DFT results

Formula & Space group & Method & Remark & E$_{mix}$ (ref. Pb$_4$SSe$_3$ and Pb$_4$STe$_3$, both R$\bar{3}$m) [meV atom⁻¹] \\
\hline
Pb4STe2Se & C2/m & HSE12 & doubtful: it includes the strain energy of another functional's geometry & 4.589 \\